{"compound": "rhombohedral LaAlO3", "space_group": "R-3c", "system": "vacancy of Al, net spin 1 μB at charge 0 and 0 μB at charge -1", "method": "r²SCAN", "remark": "the same atoms are lower as another defect; one charge is never the lowest (negative U); the spin is unsure; from an extrapolated curve; such values missed their lab check", "Franck–Condon energy E_FC in final charge state 0, from the ground-state geometry of initial charge state -1 [eV]": 0.96, "dimensionless Huang–Rhys coupling constant S for the defect relaxing in charge state 0 from its charge -1 geometry": 38}
{"compound": "α-aluminium oxide", "system": "F_O–V_O pair, spin magnetic moments of 0 and 1 μB in charge states +3 and +2, respectively, metastable in charge state +3", "method": "HSE06", "remark": "the pair isn't bound at some charges; such values missed their lab check", "Franck–Condon energy E_FC in final charge state +3, from the ground-state geometry of initial charge state +2 [eV]": 1.57, "dimensionless Huang–Rhys coupling constant S for the defect relaxing in charge state +3 from its charge +2 geometry": 26, "effective vibrational energy ħΩ of the charge +3 state along the +3/+2 configuration coordinate [meV]": 53, "Franck–Condon energy E_FC in final charge state +2, from the ground-state geometry of initial charge state +3 [eV]": 1.58, "dimensionless Huang–Rhys coupling constant S for the defect relaxing in charge state +2 from its charge +3 geometry": 26, "effective vibrational energy ħΩ of the charge +2 state along the +3/+2 configuration coordinate [meV]": 54}
{"compound": "rutile SnO2", "space_group": "P42/mnm", "system": "C on O's site, net spin 0 μB at charge +4 and 1 μB at charge +3, in a metastable form at charge +4 and +3", "method": "HSE06", "remark": "it has rearranged away from the named sites; one charge is never the lowest (negative U); the same atoms are lower as another defect; such values missed their lab check", "Franck–Condon energy E_FC in final charge state +4, from the ground-state geometry of initial charge state +3 [eV]": 1.36, "dimensionless Huang–Rhys coupling constant S for the defect relaxing in charge state +4 from its charge +3 geometry": 40, "effective vibrational energy ħΩ of the charge +4 state along the +4/+3 configuration coordinate [meV]": 30, "effective vibrational energy ħΩ of the charge +3 state along the +4/+3 configuration coordinate [meV]": 29}
{"compound": "HfZrO4", "space_group": "Pc", "system": "vacancy of O next to interstitial H, on the O site with 1 Hf + 2 Zr neighbours at a mean 2.11 Å, net spin 0 μB at charge -1 and 1 μB at charge -2, in a metastable form at charge -1", "method": "HSE06", "remark": "such values missed their lab check", "Franck–Condon energy E_FC in final charge state -1, from the ground-state geometry of initial charge state -2 [eV]": 0.99, "dimensionless Huang–Rhys coupling constant S for the defect relaxing in charge state -1 from its charge -2 geometry": 32, "effective vibrational energy ħΩ of the charge -1 state along the -1/-2 configuration coordinate [meV]": 24, "Franck–Condon energy E_FC in final charge state -2, from the ground-state geometry of initial charge state -1 [eV]": 0.85, "dimensionless Huang–Rhys coupling constant S for the defect relaxing in charge state -2 from its charge -1 geometry": 26, "effective vibrational energy ħΩ of the charge -2 state along the -1/-2 configuration coordinate [meV]": 25}
{"compound": "2H-aluminium nitride", "system": "point defect N_i, net spin moment: 2 μB for charge +1, 1 μB for charge 0", "method": "r²SCAN", "remark": "such values missed their lab check", "Franck–Condon energy E_FC in final charge state +1, from the ground-state geometry of initial charge state 0 [eV]": 1.22, "dimensionless Huang–Rhys coupling constant S for the defect relaxing in charge state +1 from its charge 0 geometry": 25, "effective vibrational energy ħΩ of the charge +1 state along the +1/0 configuration coordinate [meV]": 44, "Franck–Condon energy E_FC in final charge state 0, from the ground-state geometry of initial charge state +1 [eV]": 1.17, "dimensionless Huang–Rhys coupling constant S for the defect relaxing in charge state 0 from its charge +1 geometry": 21, "effective vibrational energy ħΩ of the charge 0 state along the +1/0 configuration coordinate [meV]": 52}
{"compound": "wurtzite gallium(III) nitride", "space_group": "No. 186", "system": "P_N–V_Ga pair, net spin moment: 0 μB for charge -1, 1 μB for charge -2", "method": "HSE06", "remark": "the same atoms are lower as another defect; a lower electronic state was found; such values missed their lab check", "Franck–Condon energy E_FC in final charge state -1, from the ground-state geometry of initial charge state -2 [eV]": 0.75, "dimensionless Huang–Rhys coupling constant S for the defect relaxing in charge state -1 from its charge -2 geometry": 17, "effective vibrational energy ħΩ of the charge -1 state along the -1/-2 configuration coordinate [meV]": 39, "Franck–Condon energy E_FC in final charge state -2, from the ground-state geometry of initial charge state -1 [eV]": 1.20, "dimensionless Huang–Rhys coupling constant S for the defect relaxing in charge state -2 from its charge -1 geometry": 42, "effective vibrational energy ħΩ of the charge -2 state along the -1/-2 configuration coordinate [meV]": 26}
{"compound": "alpha-germanium", "system": "Bi_Ge–P_Ge pair, net spin moment: 0 μB for charge +2, 1 μB for charge +1", "method": "r²SCAN", "remark": "one charge is never the lowest (negative U); the pair isn't bound at some charges; from an extrapolated curve; such values missed their lab check", "Franck–Condon energy E_FC in final charge state +1, from the ground-state geometry of initial charge state +2 [eV]": 0.10, "dimensionless Huang–Rhys coupling constant S for the defect relaxing in charge state +1 from its charge +2 geometry": 9.7}
{"compound": "beta-Si3N4", "space_group": "P63/m", "system": "Al on Si's site next to Si on N's site, on the N site with 3 Si neighbours at a mean 1.73 Å, net spin 1 μB at charge +3 and 0 μB at charge +2, in a metastable form at charge +3", "method": "r²SCAN", "remark": "it has rearranged away from the named sites; one charge is never the lowest (negative U); one charge would lose its carrier to a band; from an extrapolated curve; such values missed their lab check", "Franck–Condon energy E_FC in final charge state +3, from the ground-state geometry of initial charge state +2 [eV]": 0.72, "dimensionless Huang–Rhys coupling constant S for the defect relaxing in charge state +3 from its charge +2 geometry": 12}
{"compound": "wurtzite zinc(II) oxide", "system": "point defect C_O, net spin moment: 3 μB for charge +1, 2 μB for charge 0", "method": "HSE06", "remark": "one charge is never the lowest (negative U); such values missed their lab check", "Franck–Condon energy E_FC in final charge state +1, from the ground-state geometry of initial charge state 0 [eV]": 0.75, "dimensionless Huang–Rhys coupling constant S for the defect relaxing in charge state +1 from its charge 0 geometry": 29, "effective vibrational energy ħΩ of the charge +1 state along the +1/0 configuration coordinate [meV]": 21, "Franck–Condon energy E_FC in final charge state 0, from the ground-state geometry of initial charge state +1 [eV]": 0.83, "dimensionless Huang–Rhys coupling constant S for the defect relaxing in charge state 0 from its charge +1 geometry": 30, "effective vibrational energy ħΩ of the charge 0 state along the +1/0 configuration coordinate [meV]": 23}
{"compound": "β-Ga2O3", "space_group": "C2/m", "system": "Au on Ga's site, on the Ga site with 6 O neighbours at a mean 2.00 Å, net spin 1 μB at charge +1 and 0 μB at charge 0", "method": "r²SCAN", "remark": "such values missed their lab check", "Franck–Condon energy E_FC in final charge state +1, from the ground-state geometry of initial charge state 0 [eV]": 0.98, "dimensionless Huang–Rhys coupling constant S for the defect relaxing in charge state +1 from its charge 0 geometry": 23, "effective vibrational energy ħΩ of the charge +1 state along the +1/0 configuration coordinate [meV]": 36, "Franck–Condon energy E_FC in final charge state 0, from the ground-state geometry of initial charge state +1 [eV]": 1.10, "dimensionless Huang–Rhys coupling constant S for the defect relaxing in charge state 0 from its charge +1 geometry": 28, "effective vibrational energy ħΩ of the charge 0 state along the +1/0 configuration coordinate [meV]": 33}
{"compound": "4H-carborundum", "space_group": "No. 186", "system": "point defect Ru_i, spin magnetic moments of 1 and 0 μB in charge states +1 and 0, respectively, metastable in charge state 0", "method": "HISS", "remark": "one charge is never the lowest (negative U); a lower electronic state was found; such values missed their lab check", "Franck–Condon energy E_FC in final charge state +1, from the ground-state geometry of initial charge state 0 [eV]": 0.88, "dimensionless Huang–Rhys coupling constant S for the defect relaxing in charge state +1 from its charge 0 geometry": 31, "effective vibrational energy ħΩ of the charge +1 state along the +1/0 configuration coordinate [meV]": 26, "Franck–Condon energy E_FC in final charge state 0, from the ground-state geometry of initial charge state +1 [eV]": 0.65, "dimensionless Huang–Rhys coupling constant S for the defect relaxing in charge state 0 from its charge +1 geometry": 21, "effective vibrational energy ħΩ of the charge 0 state along the +1/0 configuration coordinate [meV]": 27}
{"compound": "monoclinic InGaZnO4 (indium gallium zinc oxide)", "space_group": "No. 10", "system": "Sn_Ga–V_In pair, cation-ordered structure, In site coordinated by 6 O, average distance 2.19 Å, total magnetic moment 1 μB for q = -1 and 0 μB for q = -2", "method": "DD-r2SCAN", "remark": "the same atoms are lower as another defect; such values missed their lab check", "Franck–Condon energy E_FC in final charge state -1, from the ground-state geometry of initial charge state -2 [eV]": 1.17, "dimensionless Huang–Rhys coupling constant S for the defect relaxing in charge state -1 from its charge -2 geometry": 36, "effective vibrational energy ħΩ of the charge -1 state along the -1/-2 configuration coordinate [meV]": 28, "Franck–Condon energy E_FC in final charge state -2, from the ground-state geometry of initial charge state -1 [eV]": 1.29, "dimensionless Huang–Rhys coupling constant S for the defect relaxing in charge state -2 from its charge -1 geometry": 35, "effective vibrational energy ħΩ of the charge -2 state along the -1/-2 configuration coordinate [meV]": 33}
{"compound": "sinoite (disilicon dinitride oxide)", "system": "point defect Cu_Si, net spin moment: 2 μB for charge -1, 1 μB for charge -2", "method": "r²SCAN", "remark": "such values missed their lab check", "Franck–Condon energy E_FC in final charge state -1, from the ground-state geometry of initial charge state -2 [eV]": 0.63, "dimensionless Huang–Rhys coupling constant S for the defect relaxing in charge state -1 from its charge -2 geometry": 9.8, "effective vibrational energy ħΩ of the charge -1 state along the -1/-2 configuration coordinate [meV]": 49, "Franck–Condon energy E_FC in final charge state -2, from the ground-state geometry of initial charge state -1 [eV]": 0.65, "dimensionless Huang–Rhys coupling constant S for the defect relaxing in charge state -2 from its charge -1 geometry": 10, "effective vibrational energy ħΩ of the charge -2 state along the -1/-2 configuration coordinate [meV]": 49}
{"compound": "monoclinic hafnium dioxide", "space_group": "No. 14", "system": "Mg_Hf–Ti_Hf pair, spin magnetic moments of 0 and 1 μB in charge states 0 and -1, respectively, metastable in charge state -1", "method": "r²SCAN", "remark": "one charge is never the lowest (negative U); such values missed their lab check", "Franck–Condon energy E_FC in final charge state -1, from the ground-state geometry of initial charge state 0 [eV]": 3.15}
{"compound": "monoclinic zirconium oxide", "space_group": "No. 14", "system": "point defect N_i, spin magnetic moments of 1 and 0 μB in charge states +4 and +3, respectively, metastable in charge state +4", "method": "HISS", "remark": "one charge is never the lowest (negative U); from an extrapolated curve; such values missed their lab check", "Franck–Condon energy E_FC in final charge state +4, from the ground-state geometry of initial charge state +3 [eV]": 1.34, "dimensionless Huang–Rhys coupling constant S for the defect relaxing in charge state +4 from its charge +3 geometry": 34}
{"compound": "c-indium sesquioxide", "system": "point defect Cd_In, 6-fold O-coordinated In site, mean distance 2.19 Å, total magnetic moment 2 μB for q = +1 and 1 μB for q = 0", "method": "HISS", "remark": "the same atoms are lower as another defect; such values missed their lab check", "Franck–Condon energy E_FC in final charge state +1, from the ground-state geometry of initial charge state 0 [eV]": 1.17, "dimensionless Huang–Rhys coupling constant S for the defect relaxing in charge state +1 from its charge 0 geometry": 41, "effective vibrational energy ħΩ of the charge +1 state along the +1/0 configuration coordinate [meV]": 25, "Franck–Condon energy E_FC in final charge state 0, from the ground-state geometry of initial charge state +1 [eV]": 0.98, "dimensionless Huang–Rhys coupling constant S for the defect relaxing in charge state 0 from its charge +1 geometry": 32, "effective vibrational energy ħΩ of the charge 0 state along the +1/0 configuration coordinate [meV]": 27}
{"compound": "tetragonal strontium titanium oxide", "space_group": "No. 140", "system": "point defect Ru_Ti, net spin moment: 1 μB for charge -1, 0 μB for charge -2", "method": "r²SCAN", "remark": "depends on the cell's size; may include a distortion of the host itself; such values missed their lab check", "Franck–Condon energy E_FC in final charge state -1, from the ground-state geometry of initial charge state -2 [eV]": 0.50, "dimensionless Huang–Rhys coupling constant S for the defect relaxing in charge state -1 from its charge -2 geometry": 8.5, "effective vibrational energy ħΩ of the charge -1 state along the -1/-2 configuration coordinate [meV]": 36, "Franck–Condon energy E_FC in final charge state -2, from the ground-state geometry of initial charge state -1 [eV]": 0.50, "dimensionless Huang–Rhys coupling constant S for the defect relaxing in charge state -2 from its charge -1 geometry": 8.5, "effective vibrational energy ħΩ of the charge -2 state along the -1/-2 configuration coordinate [meV]": 37}
{"compound": "alpha-quartz silicon dioxide", "system": "As_Si–C_O pair, spin magnetic moments of 0 and 1 μB in charge states -1 and -2, respectively, metastable in charge state -1", "method": "HSE06", "remark": "it has rearranged away from the named sites; one charge is never the lowest (negative U); the pair isn't bound at some charges; such values missed their lab check", "Franck–Condon energy E_FC in final charge state -1, from the ground-state geometry of initial charge state -2 [eV]": 2.23, "dimensionless Huang–Rhys coupling constant S for the defect relaxing in charge state -1 from its charge -2 geometry": 78, "effective vibrational energy ħΩ of the charge -1 state along the -1/-2 configuration coordinate [meV]": 25, "effective vibrational energy ħΩ of the charge -2 state along the -1/-2 configuration coordinate [meV]": 28, "free-to-bound emission linewidth at 0 K (hole capture in charge state -2) [eV]": 0.61}
{"compound": "argutite (germanium oxide)", "system": "point defect Os_Ge, net spin moment: 2 μB for charge 0, 1 μB for charge -1", "method": "DD-r2SCAN", "remark": "such values missed their lab check", "Franck–Condon energy E_FC in final charge state 0, from the ground-state geometry of initial charge state -1 [eV]": 0.78, "dimensionless Huang–Rhys coupling constant S for the defect relaxing in charge state 0 from its charge -1 geometry": 9.5, "effective vibrational energy ħΩ of the charge 0 state along the 0/-1 configuration coordinate [meV]": 77, "Franck–Condon energy E_FC in final charge state -1, from the ground-state geometry of initial charge state 0 [eV]": 0.76, "dimensionless Huang–Rhys coupling constant S for the defect relaxing in charge state -1 from its charge 0 geometry": 9.4, "effective vibrational energy ħΩ of the charge -1 state along the 0/-1 configuration coordinate [meV]": 76}
{"compound": "diamond cubic elemental silicon", "system": "Au_Si–C_i pair, net spin moment: 0 μB for charge -1, 1 μB for charge -2", "method": "HSE06", "remark": "the same atoms are lower as another defect; the spin is unsure; may be a broken-symmetry spin state; such values missed their lab check", "Franck–Condon energy E_FC in final charge state -1, from the ground-state geometry of initial charge state -2 [eV]": 0.10, "dimensionless Huang–Rhys coupling constant S for the defect relaxing in charge state -1 from its charge -2 geometry": 4.8, "effective vibrational energy ħΩ of the charge -1 state along the -1/-2 configuration coordinate [meV]": 21, "Franck–Condon energy E_FC in final charge state -2, from the ground-state geometry of initial charge state -1 [eV]": 0.10, "dimensionless Huang–Rhys coupling constant S for the defect relaxing in charge state -2 from its charge -1 geometry": 4.6, "effective vibrational energy ħΩ of the charge -2 state along the -1/-2 configuration coordinate [meV]": 21}
{"compound": "zinc-blende GaAs", "space_group": "F-43m", "system": "Si on As's site next to a vacancy of As, net spin 0 μB at charge +2 and 1 μB at charge +1", "method": "HSE06", "remark": "one charge is never the lowest (negative U); such values missed their lab check", "Franck–Condon energy E_FC in final charge state +2, from the ground-state geometry of initial charge state +1 [eV]": 0.56, "dimensionless Huang–Rhys coupling constant S for the defect relaxing in charge state +2 from its charge +1 geometry": 44, "effective vibrational energy ħΩ of the charge +2 state along the +2/+1 configuration coordinate [meV]": 13, "Franck–Condon energy E_FC in final charge state +1, from the ground-state geometry of initial charge state +2 [eV]": 0.35, "dimensionless Huang–Rhys coupling constant S for the defect relaxing in charge state +1 from its charge +2 geometry": 30, "effective vibrational energy ħΩ of the charge +1 state along the +2/+1 configuration coordinate [meV]": 11}
{"compound": "C", "space_group": "Fd-3m", "system": "Zn on C's site, net spin 3 μB at charge +1 and 2 μB at charge 0", "method": "HSE06", "remark": "the spin is unsure; such values missed their lab check", "Franck–Condon energy E_FC in final charge state +1, from the ground-state geometry of initial charge state 0 [eV]": 0.18, "dimensionless Huang–Rhys coupling constant S for the defect relaxing in charge state +1 from its charge 0 geometry": 2.7, "effective vibrational energy ħΩ of the charge +1 state along the +1/0 configuration coordinate [meV]": 67, "Franck–Condon energy E_FC in final charge state 0, from the ground-state geometry of initial charge state +1 [eV]": 0.19, "dimensionless Huang–Rhys coupling constant S for the defect relaxing in charge state 0 from its charge +1 geometry": 2.6, "effective vibrational energy ħΩ of the charge 0 state along the +1/0 configuration coordinate [meV]": 71}
{"compound": "BN", "space_group": "F-43m", "system": "C on B's site, net spin 1 μB at charge 0 and 0 μB at charge -1", "method": "r²SCAN", "remark": "one charge is never the lowest (negative U); such values missed their lab check", "Franck–Condon energy E_FC in final charge state 0, from the ground-state geometry of initial charge state -1 [eV]": 3.06, "dimensionless Huang–Rhys coupling constant S for the defect relaxing in charge state 0 from its charge -1 geometry": 29, "effective vibrational energy ħΩ of the charge 0 state along the 0/-1 configuration coordinate [meV]": 103, "Franck–Condon energy E_FC in final charge state -1, from the ground-state geometry of initial charge state 0 [eV]": 0.95, "dimensionless Huang–Rhys coupling constant S for the defect relaxing in charge state -1 from its charge 0 geometry": 9.2, "effective vibrational energy ħΩ of the charge -1 state along the 0/-1 configuration coordinate [meV]": 97}
{"compound": "tetragonal ZrSiO4 (zirconium orthosilicate)", "space_group": "No. 141", "system": "point defect V_Si, spin magnetic moments of 1 and 0 μB in charge states -1 and -2, respectively, metastable in charge state -2", "method": "DD-r2SCAN", "remark": "one charge is never the lowest (negative U); such values missed their lab check", "Franck–Condon energy E_FC in final charge state -1, from the ground-state geometry of initial charge state -2 [eV]": 2.33, "Franck–Condon energy E_FC in final charge state -2, from the ground-state geometry of initial charge state -1 [eV]": 1.81}